Crystal & System & Method & Remark & Initial-state C 1s binding energy shift relative to the same atom in the defect-free structure [eV] & Final-state term of ΔEB(C 1s) relative to the same atom in the defect-free model [eV] \\
\hline
4H-SiC(11-20) with an overlayer of SiO2 & C atom (bonded to 3 Si at 1.79 to 1.80 Å; 2.1 Å from the defect's centre; 3.6 Å into the 4H-SiC from the interface) at a Si vacancy (charge -2; spin moment 2 μB; 5.3 Å into the 4H-SiC from the interface) in a stack & PBEsol ΔSCF on HSE06 geometries & atoms' shifts narrowly missed their lab check; one small model of the interface & -2.05 & -0.43 \\